DFT results

non-crystalline In-Ga oxide of metal composition In:Ga = 1:1, Ga atom (bonded to 5 O at 1.86 to 2.04 Å), defect-free, quenched sample 4 | r²SCAN with semicore states (remark: such values missed their lab check; a learned potential made the glass) | ⁷¹Ga quadrupole coupling constant (C_Q) 7.0 MHz
InAs (space group F-43m), Ca on In's site at the antiphase boundary on (110), after sliding sideways from the ideal structure, charge -1 | r²SCAN (remark: not checked against measurements; the reference site may not be converged) | E_seg at the site nearest the fault plane, negative for binding 0.736 eV | segregation energy at the lowest-energy site near the fault (negative = bound) -0.139 eV